{"formula": "La2Pd6Sn", "sg": "P-3m1", "case": "(10-11) surface, 3.9 Å film", "xc": "DFT (PBEsol)", "electronic density of states near the Fermi level (within about 0.2 eV) [states/eV per atom]": 0.430}
{"formula": "TaTi2O6", "sg": "P-31m", "case": "(11-20) surface, 5.0 Å film", "xc": "r2SCAN meta-GGA", "ionization potential [eV]": 4.60}
{"formula": "trigonal PbThBr6", "sg": "P-31c, #163", "xc": "MS1", "hole effective mass (harmonic mean over directions) [mₑ]": 0.673}
{"formula": "orthorhombic Ga4InPAs4", "sg": "Imm2, #44", "xc": "HSE06 hybrid DFT", "computed lowest direct bandgap [eV]": 1.289}
{"formula": "monoclinic AlGa4In(100) surface", "sg": "C2/m, #12", "case": "10.2 Å film", "xc": "DFT (PBEsol)", "surface energy [J/m²]": 0.63}
{"formula": "trigonal Nb10Ge7", "sg": "P-31m, #162", "case": "neutral Nb vacancy (V_{Nb}) (site 2 of 3), 34-atom cell", "xc": "HSE12", "electronic density of states near the Fermi level (within about 0.4 eV) [states/eV per atom]": 0.384}
{"formula": "V4MnAl", "sg": "P4/mmm", "case": "Nb substituting for V (next to 4 Al, 1 Mn and 9 V), 1 in 16", "xc": "DFT (PBEsol)", "electronic density of states near the Fermi level (within about 0.4 eV) [states/eV per atom]": 1.052}
{"formula": "tetragonal AuBa2Te2F2", "sg": "P-4m2, #115", "case": "neutral Ba vacancy (V_{Ba}), 28-atom cell", "xc": "r2SCAN meta-GGA", "average outward breathing displacement of the defect's nearest neighbours [angstrom]": 0.370, "largest host-atom relaxation distance [angstrom]": 0.381}
{"formula": "tetragonal AgMgRbTe2(100) surface", "sg": "I-4m2, #119", "case": "9.0 Å film", "xc": "r2SCAN meta-GGA", "remark": "doubtful: the cells may differ in a second way, such as a distortion that only some of them made, so their differences needn't come from the stated change", "surface energy [J/m²]": 0.36}
{"formula": "YSc2Al", "sg": "P4mm", "case": "(110) surface, 4.7 Å film", "xc": "HSE06 hybrid DFT", "work function [eV]": 3.02}
{"formula": "Ti3B2", "sg": "P4/mbm", "xc": "AM05", "electronic density of states near the Fermi level (within about 0.4 eV) [states/eV per atom]": 0.973}
{"formula": "trigonal MnSeF", "sg": "P3m1, #156", "xc": "HSE06 hybrid DFT", "computed VBM–CBM gap [eV]": 0.00}
{"formula": "RbBrCl2", "sg": "R-3m", "case": "I substituting for Br, 1 in 12", "xc": "SevenNet-0 (machine-learned potential)", "energy of substitution [eV]": -0.12}
{"formula": "tetragonal CaCs4F5(001) surface", "sg": "I4/m, #87", "case": "9.0 Å film", "xc": "GAM", "computed VBM–CBM gap [eV]": 0.00}
{"formula": "rhombohedral Ca3Ba3AsP5", "sg": "R3, #146", "xc": "r²SCAN+rVV10", "hole effective mass (harmonic mean over directions) [mₑ]": 0.723}
{"formula": "monoclinic LaSbP2(010) surface", "sg": "Cm, #8", "case": "4.0 Å film", "xc": "r2SCAN meta-GGA", "ionization potential [eV]": 5.49}
{"formula": "orthorhombic Ti2Zr3N5", "sg": "Immm, #71", "xc": "HSE06 hybrid DFT", "electronic density of states near the Fermi level (within about 0.2 eV) [states/eV per atom]": 0.298}
{"formula": "rhombohedral ZnCo3(10-10) surface", "sg": "R-3m, #166", "case": "5.8 Å film", "xc": "r2SCAN meta-GGA", "electronic density of states near the Fermi level (within about 0.2 eV) [states/eV per atom]": 0.687, "spin polarization P close to the Fermi level [%]": -56.85, "maximum spin magnetic moment on a single atom [Bohr magnetons]": 2.051}
{"formula": "Sr6RhGa2", "sg": "P-62m", "xc": "PET-OMAD-S (machine-learned potential)", "bulk modulus K [GPa]": 25}
{"formula": "rhombohedral TiZr3Se8", "sg": "R-3m, #166", "case": "two-dimensional crystal, 1 layer", "xc": "r²SCAN+D3(BJ)", "ionization potential [eV]": 5.81}
{"formula": "orthorhombic Co2Ge(100) surface", "sg": "Pnma, #62", "case": "4.9 Å film", "xc": "HSE06 hybrid DFT", "magnetic moment [μB/atom]": 1.15}
{"formula": "tetragonal AlGaPt6", "sg": "P4/mmm, #123", "xc": "MACE-MPA-0 (machine-learned potential)", "V/N [Å³/atom]": 15.2}
{"formula": "orthorhombic Al5AuPtLa", "sg": "Imm2, #44", "xc": "TM", "remark": "doubtful: it includes the strain energy of another functional's geometry", "ΔHf [eV atom⁻¹]": -0.63}
{"formula": "orthorhombic GeSiCSn(100) surface", "sg": "Pmm2, #25", "case": "9.0 Å film", "xc": "PET-MAD-S 1.6 (machine-learned potential)", "surface energy [J/m²]": 1.04}